At the HISS level, V2CO (space group #194) ([0001]–[1-100] shear strain: +1.2%) shows a near-Fermi-level density of states (DOS, window half-width ≈ 0.2 eV) of 0.286 states/eV per atom, an energy relative to the unstrained structure of 0.356 meV per atom and a σ_shear of 1.063 GPa.